Simulation summary

transition-state theory on optB88-vdW//r²SCAN+rVV10 run on amorphous HfO2 with 6.7 OH per 100 Å² of surface, reaction O-H* + HfCp(NMe2)3 → O-Hf(C5H5)(NMe2)2* + HNMe2 (HfCp(NMe2)3 = (cyclopentadienyl)tris(dimethylamido)hafnium) at a full inhibitor layer of 1,3-dimethylimidazol-2-ylidene (bound by IMe + H* → C5H9N2*; 0.8 per nm²), lateral cell area 1.19 nm², under 10 Pa of gas (remark: not checked against measurements; from a constrained structure, not a true saddle; one patch of a glass that a learned potential made; the rate leaves out the wait in a deeper state, so may be far too fast; the top may be a constrained point on the way into the layer; with estimated vibrations) finished: log10 of the reverse rate constant in s⁻¹ (250 °C) = 1.0, log10 of the reaction probability per collision (250 °C) = -0.9
transition-state theory on optB88-vdW//r²SCAN+rVV10 run on bare Ru(0001), reaction TiCl4 → TiCl4* (between the inhibitors) at a full inhibitor layer of bis(dimethylamino)dimethylsilane (bound by SiMe2(NMe2)2 → SiC6H17N2* + ½ H2; 1.9 per nm²), 1.57 nm² cell, gas at 10 Pa (remark: not checked against measurements; from a constrained structure, not a true saddle; other bonds change too; the inhibitors move aside, over an unknown barrier; the top may be a constrained point on the way into the layer; with estimated vibrations) finished: log10 of the reverse rate constant in s⁻¹ (250 °C) = -0.9
transition-state theory on r²SCAN+rVV10 run on bare (110) face of tungsten, reaction MoOF4 → MoF4* + O* at a full inhibitor layer of bis(dimethylamino)dimethylsilane (bound by SiMe2(NMe2)2 → SiC4H12N* + C2H6N*; 1.3 per nm²), lateral cell area 1.48 nm², under 10 Pa of gas (remark: not checked against measurements; from a constrained structure, not a true saddle; the top may be a constrained point on the way into the layer; with estimated vibrations) finished: log10 of the reverse rate constant in s⁻¹ (400 °C) = -0.7
transition-state theory on optB88-vdW//r²SCAN+rVV10 run on bare TiN(100), reaction [C4H11O3Si]* + Mo(CO)6 → [C4H11O3Si]Mo(CO)5* + CO at a full inhibitor layer of butyltrihydroxysilane (bound by Si(nBu)(OH)3 → SiC4H11O3* + ½ H2; 5.6 per nm²), less one molecule per cell,, 1.78 nm² cell, gas at 10 Pa (remark: not checked against measurements; a higher saddle may lie on the way; a structure isn't fully relaxed; from a constrained structure, not a true saddle; with estimated vibrations) finished: log10 of the reverse rate constant in s⁻¹ (250 °C) = 3.7, log10 of the reaction probability per collision (250 °C) = -27.7
transition-state theory on rev-vdW-DF2//r²SCAN+rVV10 run on bare (111) face of copper, reaction Ru(tmm)(CO)3 → Ru(tmm)(CO)2* + CO* (Ru(tmm)(CO)3 = tricarbonyl(trimethylenemethane)ruthenium) at a full inhibitor layer of imidazole (bound by imidazole → C3H3N2* + ½ H2; 6.1 per nm²), lateral cell area 1.48 nm², under 10 Pa of gas (remark: not checked against measurements; a higher saddle may lie on the way; a product has no bond to the surface, and might desorb; a surface atom is drawn up, over an unknown barrier; from a constrained structure, not a true saddle; with estimated vibrations) finished: log10 of the reverse rate constant in s⁻¹ (250 °C) = 3.4
transition-state theory on rev-vdW-DF2//r²SCAN+rVV10 run on bare (110) face of molybdenum, reaction [C4H9S]* + Si(NCO)4 → NCO* + [C4H9S]Si(NCO)3 at a full inhibitor layer of butanethiol (bound by BuSH → C4H9S* + ½ H2; 5.9 per nm²), lateral cell area 1.54 nm², under 10 Pa of gas (remark: not checked against measurements; from a constrained structure, not a true saddle; the top may be a constrained point on the way into the layer; with estimated vibrations) finished: log10 of the reverse rate constant in s⁻¹ (250 °C) = 1.8, log10 of the reaction probability per collision (250 °C) = -31.6